Simulation summary

triclinic C28H34N4O4 in P-1, no. 2 | r2SCAN+rVV10 | electron effective mass me* at 10° to [110]: 30 m0
monoclinic Rb2Tl3InCl6 in C2/m, no. 12 | r2SCAN+rVV10 | conduction-band effective mass along c: 0.33 m0 | me* along b: 0.37 m0 | me* (⊥ bc): 3.0 m0
tetragonal Cs2CuMnI6 in I4/mmm, no. 139 | r2SCAN+U+rVV10 | me* (∥ ab): 0.61 m0 | conduction-band effective mass along c: 16 m0
NaTl2InCl6 in I4/m | r2SCAN+rVV10 | me* (∥ ab): 0.84 m0 | conduction-band effective mass along c: 0.68 m0
monoclinic CsKPbO3 in C2/c, no. 15 | r²SCAN | conduction-band effective mass along c: 0.44 m0 | me* along b: 0.60 m0 | me* (⊥ bc): 0.65 m0
monoclinic Li4CuNpO6 in C2, no. 5 | r²SCAN | electron m* (∥ a): 3.9 m0 | me* along b: 39 m0
rhombohedral LiCuNb2O6 in R3, no. 146 | r²SCAN | me* (∥ ab): 2.2 m0 | conduction-band effective mass along c: 0.99 m0
α-molybdic oxide | r2SCAN+rVV10 | conduction-band effective mass along c: 0.61 m0 | me* along b: 0.92 m0
triclinic RbAg2CrCl8 in P-1, no. 2 | r2SCAN+U+rVV10 | electron effective mass along a direction 18° from the reciprocal axis c*: 6.6 m0 | electron effective mass me* at 20° to [1−10]: 13 m0
rhombohedral Ba3Sr3PuO8 in R-3m, no. 166 | r²SCAN | me* (∥ ab): 3.4 m0 | conduction-band effective mass along c: 1.9 m0
CuGa5S8 in C2 | r²SCAN | conduction-band effective mass along c: 0.21 m0 | me* along b: 0.31 m0 | electron m* (∥ a): 0.32 m0
LiCdSbF6 in P312 | r²SCAN | me* (∥ ab): 0.79 m0 | conduction-band effective mass along c: 0.76 m0